Calculations on the dissociation of adsorbed N$_2$O into adsorbed NO and N on (CH$_3$)$_3$CN-precovered Mo(110) (2.9 (CH$_3$)$_3$CN per nm²) (1.75 nm² cell) with RPBE//rev-vdW-DF2 (remark: not checked against measurements; an adsorbed state may be short-lived; it may split as it lands) yield a ΔE of reaction with adsorbates at infinite separation of -2.33 eV. Calculations on the etch step (*N)3SiF + HF(g) + HF(g) → (*N)2SiF2 + *NH + HF(g) (HF breaking the Si-N back bond, with a second HF as the proton's relay) on amorphous Si$_3$N$_4$ functionalized with NH$_2$ (4.3/nm²) and NH (4.3/nm²) (at the Si that starts bonded to F at 1.61, N at 1.74, N at 1.74 and N at 1.75 Å, whose 1.74 Å bond breaks, 1.16 nm² cell) with RPBE//r2SCAN+rVV10 (remark: not checked against measurements; its edge-sharing tetrahedra may be unusually reactive; one patch of a glass that a learned potential made; one site of one small amorphous model; the surface is metastable, as it has a lower form) yield a reaction energy ΔE$_r$ (free reactants → free products) of -0.60 eV, a reaction energy before product desorption (relative to isolated reactants) of -0.72 eV and a desorption energy E$_{des}$ of the volatile product of 0.12 eV. With RPBE//rev-vdW-DF2, we obtain for the reaction Al(CH3CH(CH2)CH3)I* → Al(CH3CH(CH2)CH3)* + I* on Al/Cu-terminated η2-CuAl(001) (axes b < c < a) (remark: this method puts whole depositions too far uphill) a ΔE of reaction with adsorbates at infinite separation of -0.16 eV. With RPBE//rev-vdW-DF2, we obtain for CCHCHCHCO* → CHCHCHC* + CO* on Rh(100) (remark: not checked against measurements) a ΔE of reaction with adsorbates at infinite separation of -0.93 eV. Calculations on the surface reaction N$_2$H$_4$(ads) → 2 NH$_2$(ads) on Ir(111) with 1.9 preadsorbed Cp ligands per nm² (1.61 nm² cell) with rev-vdW-DF2 (remark: not checked against measurements; the layer rearranges into a lower form than its reference; the layer has a lower arrangement that the search missed) yield a ΔE of reaction with adsorbates at infinite separation of -0.91 eV. Calculations on Ta(CH$_3$)$_2$(NH)Cl$_2$* → Ta(CH$_3$)$_2$Cl$_2$* + NH* on the N-terminated ε-TaN(10-11) surface with optB88-vdW//rev-vdW-DF2 (remark: this method puts whole depositions too far uphill) yield a ΔE of reaction with adsorbates at infinite separation of -0.46 eV. With rev-vdW-DF2//r2SCAN+rVV10, we obtain for the etch step (*Ge)SiHF2 + HF(g) + H2O(g) → *GeH + H2O(g) + SiHF3(g) (HF breaking the last Si-Ge back bond, with H2O as the proton's relay) on (111)-oriented germanium in which every top surface atom carries one H atom (1.25 nm² cell) (remark: not checked against measurements; other bonds change too) a reaction energy ΔE$_r$ (free reactants → free products) of -1.14 eV, a reaction energy before product desorption (relative to isolated reactants) of -1.46 eV and an E(both gaseous products desorbed) − E(both adsorbed) of 0.32 eV. Calculations on loss of one F atom from adsorbed AlF$_2$ to the surface, forming AlF* and F*, on Al-terminated NiAl(100) with RPBE//rev-vdW-DF2 (remark: this method puts whole depositions too far uphill) yield a ΔE of reaction with adsorbates at infinite separation of -0.51 eV. With optB88-vdW//rev-vdW-DF2, we obtain for the reaction Sc(Me-amd)(Cp)* → Sc(Me-amd)* + (Cp)* on Sc/Si-terminated ScSi(010) (axes c < a < b) (Me-amd: N,N'-dimethylacetamidinate) (remark: this method puts whole depositions too far uphill) a ΔE of reaction with adsorbates at infinite separation of 1.20 eV. With r2SCAN+rVV10, we obtain for the ligand transfer O* + SOF2 → O-SOF* + F*, which hands F to a top In atom (originally bonded to 5 O) on clean In$_2$O$_3$(111) surface of the bixbyite phase (1.78 nm² cell) (remark: not checked against measurements; a halogen has also taken the site of a surface O) a reaction energy from the separated reactants to the product, at the best site found of -2.35 eV. With rev-vdW-DF2, we obtain for the reaction cyclo[C(CHC)CCCHCH]* → cyclo[CCCCHCH]* + CHC* on Ru(10-15) precovered with 8.9 O per nm² (1.35 nm² cell) (remark: not checked against measurements; the layer rearranges into a higher form than its reference, and a lower one may exist; the search may have missed a lower arrangement of the layer) a ΔE of reaction with adsorbates at infinite separation of 0.85 eV. With r2SCAN on r2SCAN+rVV10 geometries, we obtain for the reaction Sn-O + H2 → Sn-H + H-O of one molecule with one Sn-O bond in amorphous SnO2 (at one 2.03 Å bond picked as typical, with the attacked Sn bonded to 6 O, and the leaving O to 3 Sn at angles of 107° and 127° to the bond) (remark: the same calculation in r2SCAN+rVV10 missed its lab check on reaction energies; a learned potential made the glass; other bonds change too; the search is unsure in glasses with a metal; reducing the cations instead may be far more favourable; the attacked bond doesn't fully break) a reaction energy relative to the gas-phase molecule and the pristine glass (negative = exothermic) of 1.21 eV. With r2SCAN+rVV10, we obtain for the reaction In (second layer) + Si (top layer) → In (top layer) + Si (second layer) (direct exchange between the top two layers; the two bonded atoms swap places directly, with no adatom or vacancy to help) on clean silicon (001) 2×1 surface under an equibiaxial in-plane strain of −3.0% (2.22 nm² cell) (remark: not checked against measurements; the surface rearranged as it relaxed) an energy of the products relative to the reactants of -0.91 eV. With RPBE//rev-vdW-DF2, we obtain for the dissociation of adsorbed Zn(C$_2$H$_5$)(acac) into adsorbed Zn(acac) and adsorbed C$_2$H$_5$ on Co(0001) (acac: acetylacetonate) (remark: this method puts whole depositions too far uphill; a bond is so stretched that an adsorbate may be little more than its pieces) a ΔE of reaction with adsorbates at infinite separation of -0.96 eV. With optB88-vdW//rev-vdW-DF2, we obtain for the reaction Ni(iPr-amd)* → Ni* + iPr-amd* on Al-terminated Ni2Al3(10-11) (iPr-amd: N,N'-diisopropylacetamidinate) (remark: this method puts whole depositions too far uphill) a ΔE of reaction with adsorbates at infinite separation of -0.18 eV. Calculations on the reaction In-O + NH3 → In-NH2 + H-O of one molecule with one In-O bond in amorphous InGaZnO4 (at one 2.14 Å bond picked as typical, with the attacked In bonded to 6 O, and the leaving O to 1 Ga and 2 In at angles of 120° and 131° to the bond) with r2SCAN on r2SCAN+rVV10 geometries (remark: the same calculation in r2SCAN+rVV10 missed its lab check on reaction energies; a learned potential made the glass; other bonds change too; the search is unsure in glasses with a metal) yield a reaction energy relative to the gas-phase molecule and the pristine glass (negative = exothermic) of 1.67 eV. Calculations on cyclo[C(CH$_2$CH$_3$)(SiI$_3$)CHCHCHCH]* → cyclo[C(CH$_2$CH$_3$)(SiI$_2$)CHCHCHCH]* + I* on the Ni/Si-terminated NiSi(010) surface (axes b < a < c) with optB88-vdW//rev-vdW-DF2 (remark: not checked against measurements) yield a ΔE of reaction with adsorbates at infinite separation of -1.82 eV. With RPBE//rev-vdW-DF2, we obtain for the reaction SiH$_3$Cl* → SiH$_3$* + Cl* on Si-terminated CoSi$_2$(111) precovered with 3.4 (EtCp) per nm² (1.49 nm² cell) (remark: not checked against measurements; the layer rearranges into a lower form than its reference; the surface itself rearranges; the layer has a lower arrangement that the search missed) a ΔE of reaction with adsorbates at infinite separation of -0.32 eV. With rev-vdW-DF2, we obtain for the reaction Ni(dmap)2* → Ni(CH3N(CH3)CH2C(CH3)O)(dmap)* + H* on Ni(111) (dmap: 1-dimethylamino-2-propoxide) (remark: this method puts whole depositions too far uphill) a ΔE of reaction with adsorbates at infinite separation of -0.42 eV. Calculations on the etch step Br2(g) → 2 Br (each on 1 Si), with the surface's Si-Si and Si-Si and Si-Si parted, and Si-Si formed (Br2 breaking its Br-Br bond) on unpassivated Si(111)-2×2 with adatoms and rest atoms (1.54 nm² cell) with r2SCAN+rVV10 (remark: not checked against measurements) yield a reaction energy relative to the separated reactants of -3.37 eV. Calculations on the reaction Al(CH3)2(Cp)* → Al(CH3)2* + (Cp)* on Al-terminated D023-ZrAl3(110) with r2SCAN+rVV10//rev-vdW-DF2 (remark: this method puts whole depositions too far uphill) yield a ΔE of reaction with adsorbates at infinite separation of -0.16 eV. With ωB97M-V//r2SCAN+rVV10, we obtain for the reaction OH* + EtOH → OEt* + H2O (surface group's replacement) on hydroxylated (0001) surface of wurtzite-type ZnO, bearing 5.6 bridging OH groups per square nanometre (1.08 nm² cell) (remark: not checked against measurements; the polar slab has an unscreened field) a best-site reaction energy including product desorption, from separated reactants to separated products (best of the sites found) of -0.20 eV. With rev-vdW-DF2//r2SCAN+rVV10, we obtain for the reaction O-H* + FeCp2 → O-Fe(C5H5)* + CpH (first ligand exchange) on hydroxylated monoclinic HfO2(-111), with 2.3 terminal OH and 2.3 bridging OH per nm² (1.31 nm² cell) (remark: not checked against measurements; the path was followed in a higher electronic state) an energy of the adsorbed products relative to the separated reactants, before desorption of 1.23 eV and a desorption energy E$_{des}$ (gaseous product) of 0.49 eV. With r2SCAN+rVV10//rev-vdW-DF2, we obtain for SiH$_3$CH$_3$(ads) → SiH$_2$CH$_3$(ads) + H(ads) on WSi$_2$(112) (tetragonal, Si termination, O precoverage 12.9 nm⁻²) (1.24 nm² cell) (remark: not checked against measurements; the surface itself rearranges; may include a further rebuilding of the surface) a ΔE of reaction with adsorbates at infinite separation of -0.24 eV. Calculations on the dissociation of adsorbed SiCl2CH3 into adsorbed SiClCH3 and Cl on Mo/Si-terminated tetragonal MoSi2(110) with optB88-vdW//rev-vdW-DF2 (remark: not checked against measurements) yield a ΔE of reaction with adsorbates at infinite separation of -0.20 eV. Calculations on the reaction Hf(CH3O)(MeCp)2(NH)* → Hf(MeCp)2(NH)* + CH3O* on Hf/N-terminated HfN(100) with RPBE//rev-vdW-DF2 (remark: this method puts whole depositions too far uphill; an adsorbate's ring lies on the surface, and has nearly left its metal) yield a ΔE of reaction with adsorbates at infinite separation of -0.43 eV. Calculations on the reaction Al(N(CH3)2)(Cp)* → Al(Cp)* + N(CH3)2* on Al/Cu-terminated θ-CuAl2(101) with RPBE//rev-vdW-DF2 (remark: this method puts whole depositions too far uphill) yield a ΔE of reaction with adsorbates at infinite separation of -0.21 eV.